Calculated properties

BaLaNb2O6 [P4/mmm] | PBEsol | net magnetic moment μ 0.00 μB per atom
C₅Zr₈ [R3̄m] | r²SCAN with the coupling to phonons | Sommerfeld constant from r2SCAN with any spin-orbit coupling correction included 10.73 mJ/(mol K²)